We ran r2SCAN with independent particles and r2SCANh's gap, at 589 nm on ordered Sr0.5Ca1.5LaBiO6 (P1) (gap: own, wavelength: 589, thickness: 500) and found that its sub-direct-gap refractive index n(589 nm) is 2.052 and its optical birefringence at λ = 589 nm (provided ħω is below the direct bandgap) is 0.034.
When the (331) surface of Pd4Te (Fdd2) is calculated with r²SCAN, the surface energy γ is 1.04 J m-2.
When CdAs2 (cadmium arsenide) (I4_122) is calculated with an optimally tuned hybrid (PBE-based, with a spin-orbit correction), the min. direct gap minus Eg (optimally tuned hybrid DFT) is 0.56 eV.
We ran r²SCAN on the (001) surface of YMg4Pd (Pmma) and found that its surface energy γ is 1.09 J m-2.
When intermetallic SrCoGa4 (Pmma) is calculated with G0W0@r2SCAN, the inelastic lifetime τ of 2 eV electrons in the G0W0 approximation is 10.4 fs, the G0W0 electron inelastic mean free path at 2 eV is 5.2 nm, the G0W0 electron inelastic mean free path at 5 eV is 1.28 nm, the G0W0 quasiparticle lifetime of holes 2 eV below the Fermi level is 4.1 fs and the hole IMFP at 2 eV (G0W0) is 0.8 nm.
When Mo4GaAlC2 (P-6m2) is calculated with r²SCAN, the bulk modulus K is 202 GPa.
We ran r²SCAN on tetragonal Nb3Si and found that its intermediate-to-maximum principal plasma frequency ratio is 0.97, its solar absorptance of a flat surface is 39 %, its visible light transmission (VLT) at 10 nm film thickness is 18 %, its plasmonic FOM (−Re ε/Im ε) at 633 nm is 0.00, its reflectance R at λ = 633 nm is 58 % and its reflectivity difference ΔR between polarisations at λ = 633 nm is 2 points.
When the monoclinic LaPO4(011) surface is calculated with r²SCAN, the VBM depth below vacuum is 7.21 eV.
When Mg2Ni4C (magnesium nickel carbide) (I4_1/amd) is calculated with r²SCAN, the bulk modulus K is 143 GPa.
When Ba2SrMoO6 (P21/c) (wavelength: 248, thickness: 2000, diameter: 50, bias: 3, gap: HSE06, bands: hse06) is calculated with AMSET (on HSE06's bands), the μe in the photodiode is 16.1 cm² V⁻¹ s⁻¹ and the hole drift mobility in the photodiode is 1.4 cm² V⁻¹ s⁻¹.
We ran r2SCAN+U+rVV10 on Mg2VCl6 (magnesium vanadium chloride) (C2/m) and found that its calculated smallest direct band-gap energy Eg,dir is 3.50 eV.
When Bi2GeTe4 (R-3m) is calculated with HSE06, the calculated smallest direct band-gap energy Eg,dir is 1.03 eV and the calculated Eg^SOC is 0.00 eV. Experimentally, it has a band gap of 0.19 eV (trigonal) and a band gap of 0.2 eV (0 K).
We ran r2SCAN+rVV10 on LaB2O4Cl (P-1) and found that its magnetization M is 0.00 μB per atom.
We ran r²SCAN on AlSb (F-43m) and found that its calculated Kane energy parameter of the lowest vertical band-to-band transition is 17.56 eV.
We ran strained cells' levels (r2SCAN, without spin-orbit coupling) on ilmenite TiSnO3 and found that its hole deformation potential is 3.3 eV.
When NaZnGe (sodium zinc germanide) (Imm2) is calculated with isotropic Eliashberg theory in r2SCAN, the isotropic Eliashberg Tc (r2SCAN, SOC-corrected where applicable) is 5.6 K.
We ran r²SCAN on Mg2HgZn2Se5 (I-4m2) and found that its enthalpy of formation is -0.96 eV per atom.
When BaLuCuS3 (barium lutetium copper sulfide) (Cmcm) is calculated with r²SCAN, the enthalpy of formation is -1.96 eV per atom.
We ran r2SCAN+rVV10 on AgCuGa2Te2S2 (C2) and found that its magnetization M is 0.00 μB per atom.
When Ca3Mn2WO9 (calcium manganese tungsten oxide) (P2_1/c) is calculated with r2SCAN+U, the mean atomic volume is 11.4 Å³ per atom.
When GdMnSi (gadolinium manganese silicide) (P4/nmm) is calculated with r²SCAN, the volumetric mass density is 6.74 g cm⁻³, the energy relative to competing phases is -37 meV per atom, the cohesive energy Ec is 4.63 eV per atom and the density of states at the Fermi level is 0.37 per eV per atom.
We ran r²SCAN on Ba3O (R-3) and found that its enthalpy of formation is -1.25 eV per atom.
We ran r2SCAN+rVV10 on ordered Hg0.5Zn0.5GeAs2 (I-4) (remark: without scattering by electrons) and found that its lattice contribution to the thermal conductivity along a at 300 K (Boltzmann transport, r2SCAN functional) is 4.87 W/(m K), its κ_lat,b (300 K, BTE, r2SCAN) is 4.87 W/(m K), its c-axis κ_lat at 300 K from first-principles Boltzmann transport (r²SCAN) is 4.31 W/(m K), its average lattice thermal conductivity κL at 300 K without isotope scattering (Boltzmann transport equation, r2SCAN) is 4.75 W/(m K) and its lattice thermal conductivity along the most conductive direction at 300 K (BTE, r2SCAN) is 4.87 W/(m K).
When the Ti3SiN2(10-12) surface (P6_3/mmc) is calculated with r²SCAN, the surface energy γ is 2.02 J m-2.
When BaAg2SiS4 (I222) is calculated with HSE06 with spin-orbit coupling where it matters, over all directions, the me* is 0.29 m_e.
We ran LDA on intermetallic SrCa2Zn4 (Immm) and found that its magnetization M is 0.00 μB per atom.
When Zn2HfO4 (zinc hafnium oxide) (C2/m) is calculated with HSE06, of the electrons alone, at long wavelengths, the Δn is 0.079 and the optical index n is 1.895.
We ran HSE06+D3 on P2S3 (Pnma) and found that its enthalpy of formation is -0.04 eV per atom. Measurements on P2S3 (phase not stated) find a formation enthalpy of -19.2 kcal/mol (relative to white phosphorus).
When MgZnTeSe (R3m) is calculated with Boltzmann equation in r2SCAN+rVV10, the wave-like tunneling fraction of the lattice thermal conductivity at 300 K from the Boltzmann transport equation with r2SCAN is 0.00 %, the lattice thermal conductivity anisotropy ratio κ_max/κ_min at 300 K (BTE, r2SCAN) is 1.34, the r2SCAN BTE phonon thermal conductivity κph in the direction of poorest heat conduction at 300 K is 11.13 W/(m K), the average phonon linewidth-to-frequency ratio at 300 K from the Boltzmann transport equation with r2SCAN is 0.90 % and the average lattice thermal conductivity at 300 K (r2SCAN+rVV10) is 13.68 W/(m K).
We ran r²SCAN on CdAlSbTe (R3m) (temperature: 300, carriers: holes, doping: 19) and found that its calculated Eg of the input bands is 1.45 eV.
When MgHfN2 (magnesium hafnium nitride) (I4_1/amd) is calculated with r²SCAN, the volumetric mass density is 8.61 g cm⁻³, the energy relative to competing phases is -156 meV per atom and the cohesive energy Ec is 6.13 eV per atom.
We ran r²SCAN on Mg2GaPN4 (Pmn2_1) (remark: without LO-TO splitting) and found that its ω_max(Γ) is 936 cm-1.